Computed values

Within DFT (LDA), InYO2 (indium yttrium oxide) (R-3m, no. 166) is found to have an electronic density of states near the Fermi level (within about 0.2 eV) of 0.203 states/eV per atom and an average Fermi velocity of 5.421 10⁵ m/s.